With DFT (PBEsol), we obtain for Mo on the Zr site (Mo_Zr) (14-fold site) in orthorhombic Zr3GeN (Cmcm) (1 in 18) a DOS within ~0.4 eV of EF of 0.460 states/eV per atom.